Simulation summary

r²SCAN run on L12 PtCu3 finished: calculated band gap = 0.00 eV [experiment: band gap = 0 eV (ordered L1_2, metallic, no gap)]
r²SCAN run on Cd2Ga2O5 [No. 160] finished: calculated band gap = 0.42 eV
HSE run on Li2GeTe3 [No. 36] finished: calculated band gap = 1.48 eV
r²SCAN run on SmTl2 [No. 65] (remark: 4f levels left out) finished: calculated band gap = 0.00 eV
HSE run on TbBi2O4Br [No. 123] (remark: 4f levels left out) finished: calculated band gap = 2.27 eV
r²SCAN run on K24Ag7RhF48 [No. 2] finished: calculated band gap = 0.00 eV
G0W0 with spin-orbit coupling run on scheelite-type BaWO4 [I41/a] finished: calculated band gap = 7.28 eV
HSE run on La2SiO5 [P21/c] finished: calculated band gap = 6.28 eV [experiment: optical gap = 4.94 eV (undoped, indirect Tauc plot, diffuse reflectance)]